First-principles data

Q: What does PBEsol+D3(BJ) give for In2GaAl2BAs6 (space group P1) (P1 ordered phase, 60% dissimilar pairs) (remark: doubtful: it includes the strain energy of another functional's geometry)?
A: The energy relative to the Cm ordering with 30% unlike pairs is -1.029 meV per atom.